Computed values

[harmonic transition-state theory on RPBE//rev-vdW-DF2] Ru–TMM bond scission on Ru(10-11) (Ru(TMM)(CO)2* → Ru(CO)2* + TMM*), tmm: trimethylenemethane: log10 of the forward rate constant in s⁻¹ (200 °C) = 10.0, log10 of the forward rate constant in s⁻¹ (300 °C) = 10.8, log10 of the forward rate constant in s⁻¹ (400 °C) = 11.4, log10 of the backward rate constant in s⁻¹ (300 °C, per site at unit coverages) = 7.8